[r²SCAN] rhombohedral Zr3N4 (R-3m), P on the N site (3-fold site), on 1 of 28 sublattice sites: theoretical largest spacing between adjacent energy levels near the Fermi level = 1.359 eV, theoretical E_gap (HOMO-LUMO) = 1.359 eV; vs measured: undoped Zr3N4 (phase not stated): band gap 2.2 eV (approximate value)
[HSE] tetragonal MgBeSe2 (I-42d), As on the Se site, on 1 of 16 sublattice sites: theoretical largest spacing between adjacent energy levels near the Fermi level = 1.924 eV, theoretical E_gap (HOMO-LUMO) = 1.083 eV, total magnetic moment per cell = 1 Bohr magnetons, max. atomic spin moment ms = 0.337 Bohr magnetons
[HSE] triclinic In4Al2P5Sb (P1), As on the P site (site 5 of 5), on 1 of 10 sublattice sites: theoretical largest spacing between adjacent energy levels near the Fermi level = 1.248 eV, theoretical E_gap (HOMO-LUMO) = 1.248 eV
[HSE] orthorhombic Zr2Pt2AlBi (Fdd2), Au on the Pt site, on 1 of 8 sublattice sites (remark: doubtful: the k-mesh, or the interpolation on it, may be too coarse): theoretical largest spacing between adjacent energy levels near the Fermi level = 1.129 eV